Computed values

unimolecular gas-phase decomposition of Ga(SH)₃ to Ga(SH)₂ + SH by CCSD(T)//ωB97X-D3(BJ) (remark: not checked against measurements) -> BDE at 0 K 3.49 eV
HF/a-HfO₂ at 5.0 HF adsorbed per nm², with 6.7 OH per nm² before adsorption, removal of one surface atom as H2O(g), 1.20 nm² cell by r2SCAN+rVV10 (remark: not checked against measurements; a rebuilt layer, which a real surface needn't reach; an upper bound; one patch of a glass that a learned potential made) -> minimum removal energy over the sites sampled, any ligands coming from the surface 0.89 eV
gallium nitride, antimony-on-gallium substitution (SbGa), net spin 0 μB at charge +2 and 1 μB at charge +1 by HISS (remark: this method missed its lab check) -> (+/2+) charge transition level above the VBM 3.18 eV, (+/2+) charge transition level below the CBM 0.88 eV
the reaction Rh(hfac)* + O* → Rh(CF3C(O)CC(CF3)O)* + OH* on Rh(111), hfac: hexafluoroacetylacetonate by rev-vdW-DF2 (remark: this method missed its lab check) -> E_a relative to separately adsorbed reactants 1.76 eV